DFT results

orthorhombic Ir1 Si1 Zr1(100) surface (space group Pnma, No. 62), d_slab = 13.0 Å; vdW-DF2 (remark: doubtful: it includes the strain energy of another functional's geometry); surface formation energy: 2.28 J m⁻²
HfFePtAl (space group F-43m), (110) surface, 8.7 Å film; MACE-MPA-0 (machine-learned potential); surface formation energy: 1.62 J m⁻²
IrCu (space group C2/m), (010) surface, 8.0 Å film; vdW-DF (remark: doubtful: it includes the strain energy of another functional's geometry); surface formation energy: 2.10 J m⁻²
orthorhombic Ba1 In5 Rh2(010) surface (space group Immm, No. 71), d_slab = 7.8 Å; r2SCAN; surface formation energy: 0.88 J m⁻²
hexagonal Cu2 Ge1 Pd6(10-10) surface (space group P-62m, No. 189), d_slab = 6.3 Å; r2SCAN; surface formation energy: 1.55 J m⁻²
cubic Ir1 Ni1 Si1(110) surface (space group F-43m, No. 216), d_slab = 7.7 Å; PET-OMat-S (machine-learned potential); surface formation energy: 2.01 J m⁻²
hexagonal Fe1 Mn1 Si1(10-10) surface (space group P-62m, No. 189), d_slab = 16.4 Å; HSEsol (remark: doubtful: it includes the strain energy of another functional's geometry); surface formation energy: 2.21 J m⁻²
Ti2TaMo2 (space group R-3m), (0001) surface, 13.9 Å film; PBEsol; surface formation energy: 2.50 J m⁻²